Calculations on the gas-phase ion-pair formation e⁻ + Se(OH)2 → Se(OH)⁺ + OH⁻ + e⁻ with r²SCAN-D4//ωB97X-D3(BJ) (remark: not checked against measurements) yield a thermochemical threshold E$_{th}$(0 K) of 10.27 eV. With CCSD(T)//ωB97X-D3(BJ), we obtain for the gas-phase dissociative electron attachment e⁻ + AsO2 → AsO + O⁻ (remark: not checked against measurements) a thermochemical threshold E$_{th}$(0 K) of 2.23 eV. Calculations on the gas-phase dissociative electron attachment e⁻ + TiCpF3 → TiF3⁻ + Cp with r²SCAN-D4//ωB97X-D3(BJ) (remark: not checked against measurements) yield a thermochemical threshold E$_{th}$(0 K) of 2.41 eV. Calculations on the gas-phase ion-pair formation e⁻ + SiMe3(OMe) → SiMe3⁺ + OCH3⁻ + e⁻ with B2GP-PLYP-D3(BJ)//ωB97X-D3(BJ) (remark: not checked against measurements) yield a thermochemical threshold E$_{th}$(0 K) of 9.69 eV. With ωB97M-V//ωB97X-D3(BJ), we obtain for the gas-phase ion-pair formation e⁻ + Te(NMe2)2 → Te(NMe2)⁺ + NMe2⁻ + e⁻ (remark: not checked against measurements; spin-contaminated) a thermochemical threshold E$_{th}$(0 K) of 8.78 eV. Calculations on the gas-phase dissociative electron attachment e⁻ + IrCl3 → IrCl2⁻ + Cl with ωB97M-V//ωB97X-D3(BJ) (remark: not checked against measurements) yield a thermochemical threshold E$_{th}$(0 K) of -0.70 eV. With PBE0-D3(BJ)//ωB97X-D3(BJ), we obtain for electron-impact dissociative attachment of TaOI$_{2}$ gas forming TaI$_{2}$ and O⁻ (remark: not checked against measurements; a ground state's spin is unsure) a thermochemical threshold E$_{th}$(0 K) of 6.59 eV. Calculations on the gas-phase ion-pair formation e⁻ + Si(CH2tBu)(OMe)3 → Si(CH2tBu)(OMe)2⁺ + OCH3⁻ + e⁻ with B2GP-PLYP-D3(BJ)//ωB97X-D3(BJ) (remark: not checked against measurements) yield a thermochemical threshold E$_{th}$(0 K) of 9.31 eV. With ωB97M-V//ωB97X-D3(BJ), we obtain for the gas-phase DEA reaction CCl$_{2}$I + e⁻ → CCl$_{2}$⁻ + I (remark: not checked against measurements) a thermochemical threshold E$_{th}$(0 K) of -0.02 eV. With ωB97M-V//ωB97X-D3(BJ), we obtain for electron-impact ion-pair formation from gas-phase CoF$_{2}$(NH$_{2}$) producing CoF$_{2}$⁻ and NH$_{2}$⁺ (remark: not checked against measurements) a thermochemical threshold E$_{th}$(0 K) of 10.67 eV. With PBE0-D3(BJ)//ωB97X-D3(BJ), we obtain for the gas-phase dissociative ionization e⁻ + NMe2Pr → nPr + NMe2⁺ + 2 e⁻ (parent molecule: N,N-dimethylpropylamine) (remark: a ground state's spin is unsure; the ion is taken intact, though it has a lower isomer) a thermochemical threshold E$_{th}$(0 K) of 11.80 eV. Calculations on the gas-phase dissociative ionization e⁻ + Ti(OH) → Ti + OH⁺ + 2 e⁻ with ωB97M-V//ωB97X-D3(BJ) (remark: not checked against measurements; a ground state's spin is unsure) yield a thermochemical threshold E$_{th}$(0 K) of 17.35 eV.